rev-vdW-DF2 predicts that the band of the antisymmetric Mo-Cl stretch of Cl bonded to Hf and Mo (one mode per cell) at the reacting site after the step O-H* + MoOCl4 → O-MoOCl3* + HCl on hydroxylated monoclinic HfO$_{2}$($\bar{1}$11) with terminal and bridging OH densities of 2.3 and 2.3 nm⁻² respectively (1.3 nm² per periodic cell) (remark: not checked against measurements; other bonds also changed, which the equation doesn't show; the product may have lower forms; less sure, as it couples to atoms that were held) has an infrared band strength per cell for out-of-plane polarisation of 1.3 km/mol.

DFT (PBEsol) gives the band of the Si-O stretch of OH bonded to Si (mixed with the motion of the slab's own bonds; bend of OH bonded to Si; the higher in wavenumber of 2 such; 6 modes per cell) at the reacting site after the step O-SiMe3* + BCl3 → O-BCl2* + SiMe3Cl (earlier: SiMe3(NMe2) binds at O-H and loses NMe2 as HNMe2) on (101) surface of α-cristobalite SiO$_{2}$ with 4.9 Q³ silanols/nm² (1.6 nm² per periodic cell) (remark: not checked against measurements; the product may have lower forms) an infrared band strength per cell for out-of-plane polarisation of 190 km/mol.

r2SCAN+rVV10 predicts that the band of the wag of NH2 bonded to Si (the higher in wavenumber of 2 such; one mode per cell) at the reacting site after the step N-H* + SiMe3(NMe2) → N-SiMe3* + HNMe2 on a-Si$_{3}$N$_{4}$ with 4.3 NH$_{2}$ sites/nm² and 4.3 NH sites/nm² (1.2 nm² per periodic cell) (remark: not checked against measurements; one small patch, and a learned potential made the glass; the product may have lower forms) has an infrared band strength per cell for out-of-plane polarisation of 13 km/mol.

r2SCAN+rVV10 predicts that the band of the Ga-O stretch of OH bonded to Ga (one mode per cell) at the reacting site before the step O-H* + O-SiH3* → (O)2SiH2* + H2 (earlier: SiH3(NiPr2) binds at O-H and loses NiPr2 as HNiPr2) on amorphous InGaZnO$_{4}$ with a surface OH density of 6.9 nm⁻² (1.2 nm² per periodic cell) (remark: not checked against measurements; one small patch, and a learned potential made the glass) has an infrared band strength per cell for out-of-plane polarisation of 15 km/mol.

rev-vdW-DF2 gives the band of the scissor of SiH2 bonded to Si (mixed with the scissor of SiH2 bonded to Ge and Si; one mode per cell) at the reacting site after the step Si2H6(g) → Si2H5* + H* (at the two atoms of one dimer (bare Si and bare Ge)) on adsorbate-free Si(001)-(2x1) (2.4 nm² per periodic cell) (remark: not checked against measurements; the product may have lower forms) an infrared band strength per cell for out-of-plane polarisation of 0.8 km/mol.

rev-vdW-DF2 gives the band of the rock of CH3 bonded to Si (the 3rd highest in wavenumber of 3 such; one mode per cell) at the reacting site after the step SiMe3(NMe2) → SiMe3* + NMe2* on clean alpha-Al$_{2}$O$_{3}$ (0001) (1.4 nm² per periodic cell) (remark: not checked against measurements; other bonds also changed, which the equation doesn't show; the product may have lower forms) an infrared band strength per cell for out-of-plane polarisation of 0.0 km/mol.